r2SCAN+rVV10 gives a surface Cu atom (bonded to 9 Cu, and to N of the adsorbate; 0.2 Å above the adsorbate-free surface's top heavy atom; one of 2 alike) beside the adsorbed product of the step SiMe3(NMe2) → SiMe3* + NMe2* on clean Cu(111) (adsorption density 1.14 nm⁻²) (remark: the product may have lower forms) a smallest bond length d(Cu–Cu) of 2.52 Å, a maximum Cu–Cu bond length of 2.61 Å and a bond length between surface Cu and adsorbate N of 2.02 Å.